Simulation summary

According to BEEF-vdW, Ti3Sn in Pm-3m has a near-Fermi-level density of states (DOS, window half-width ≈ 0.4 eV) of 1.529 states/eV per atom.
According to rev-vdW-DF2, Ni7GaAs2 in I4/mmm has a near-Fermi-level density of states (DOS, window half-width ≈ 0.4 eV) of 0.580 states/eV per atom.
At the HSE06 level, W on the Ti site in TiScO in P4/nmm, #129 (1/8 substitution) shows a near-Fermi-level density of states (DOS, window half-width ≈ 0.4 eV) of 0.459 states/eV per atom.
According to r²SCAN, the neutral N vacancy (site 4 of 5) in TiHf3N4 in C2/m, #12 (calculated in a cell of 48 atoms) has a near-Fermi-level density of states (DOS, window half-width ≈ 0.4 eV) of 0.345 states/eV per atom.
According to HSE06, Li on the Ni site in NiFeZr4 in I422, #97 (1/4 substitution) has a near-Fermi-level density of states (DOS, window half-width ≈ 0.4 eV) of 0.744 states/eV per atom.
According to r²SCAN, U2N2Te in I4/mmm, #139 has a near-Fermi-level density of states (DOS, window half-width ≈ 0.4 eV) of 0.770 states/eV per atom, a spin polarization near the Fermi level of 99.19 % and a maximum site-projected spin moment of 1.958 Bohr magnetons.
At the AM05 level, a neutral P vacancy (site 2 of 2) in Pd2P in P31m (27-atom cell) shows a near-Fermi-level density of states (DOS, window half-width ≈ 0.4 eV) of 0.347 states/eV per atom.
At the HSE06 level, Si on the Ga site (10-fold site) in Al8Ga3La3 in Immm, #71 (1/9 substitution) shows a near-Fermi-level density of states (DOS, window half-width ≈ 0.4 eV) of 0.297 states/eV per atom.
According to optPBE-vdW, neutral Pd on the Ca site in PdIr3Ca2Ge4 in P-4m2, #115 (calculated in a cell of 30 atoms) has a near-Fermi-level density of states (DOS, window half-width ≈ 0.4 eV) of 0.455 states/eV per atom.
At the LDA level, In2GaP3 in C2/m shows a near-Fermi-level density of states (DOS, window half-width ≈ 0.4 eV) of 0.494 states/eV per atom.
According to PBEsol, Rh on the Ta site in TaS2 in R-3m, #166 (1/8 substitution) has a near-Fermi-level density of states (DOS, window half-width ≈ 0.4 eV) of 0.439 states/eV per atom.
At the LAK level, IrPtPd2Ge4 in Pm shows a near-Fermi-level density of states (DOS, window half-width ≈ 0.4 eV) of 0.265 states/eV per atom.
According to HSE06, AlZn2Ba in R-3m, #166 has a near-Fermi-level density of states (DOS, window half-width ≈ 0.4 eV) of 0.537 states/eV per atom.
At the optPBE-vdW level, AlAu5Pd6 in Immm, #71 shows a near-Fermi-level density of states (DOS, window half-width ≈ 0.4 eV) of 0.405 states/eV per atom.
At the r²SCAN level, Mn on the Fe site (next to 4 Co, 4 Fe and 4 Pd) in NiPd2Co2Fe5 in P4/mmm, #123 (doped with 20% manganese) shows a near-Fermi-level density of states (DOS, window half-width ≈ 0.4 eV) of 0.577 states/eV per atom, a spin polarization near the Fermi level of -54.10 % and a maximum site-projected spin moment of 3.746 Bohr magnetons.
At the r²SCAN level, the neutral Al vacancy (next to 5 Al, 5 Co and 4 Ru) in Al3CuCo3Ru in P4mm, #99 (calculated in a cell of 32 atoms) shows a near-Fermi-level density of states (DOS, window half-width ≈ 0.4 eV) of 0.641 states/eV per atom, a spin polarization near the Fermi level of -37.12 %, a total spin magnetic moment of the cell of 17.52 Bohr magnetons and a maximum site-projected spin moment of 2.042 Bohr magnetons.
At the r2SCAN+D3(BJ)-ATM level, the neutral C vacancy (next to 1 Hf and 5 Ta) in Ta3HfC4 in Cmmm, #65 (calculated in a cell of 32 atoms) shows a near-Fermi-level density of states (DOS, window half-width ≈ 0.4 eV) of 0.264 states/eV per atom.
According to PBEsol, Br on the Te site in NpTe in Fm-3m, #225 (1/16 substitution) has a near-Fermi-level density of states (DOS, window half-width ≈ 0.4 eV) of 3.377 states/eV per atom, a spin polarization near the Fermi level of 86.02 %, a total spin magnetic moment of the cell of 71.3 Bohr magnetons and a maximum site-projected spin moment of 3.879 Bohr magnetons.
According to HSE06, the neutral Ta vacancy (site 2 of 2) in MoWTa2N4 in P2/m, #10 (calculated in a cell of 32 atoms) has a near-Fermi-level density of states (DOS, window half-width ≈ 0.4 eV) of 0.277 states/eV per atom.
At the r²SCAN level, Cu2MgCa2 in P-3m1, #164 shows a near-Fermi-level density of states (DOS, window half-width ≈ 0.4 eV) of 0.635 states/eV per atom.
At the HSE06 level, Ga substituting for Al in TaCu2Al in P4mm (1 in 8) shows a near-Fermi-level density of states (DOS, window half-width ≈ 0.4 eV) of 0.287 states/eV per atom.
At the MS-PBEl level, the neutral Ti vacancy (site 1 of 3) in NbTa2Ti5 in Fmm2, #42 (calculated in a cell of 32 atoms) shows a near-Fermi-level density of states (DOS, window half-width ≈ 0.4 eV) of 1.419 states/eV per atom.
At the PBEsol level, Sn2RhLa in P2_1/m, #11 shows a near-Fermi-level density of states (DOS, window half-width ≈ 0.4 eV) of 0.436 states/eV per atom.
At the SG4 level, a neutral Pt-on-Al antisite in Pt3NiCuAl3 in R3 (32-atom cell) shows a near-Fermi-level density of states (DOS, window half-width ≈ 0.4 eV) of 0.417 states/eV per atom.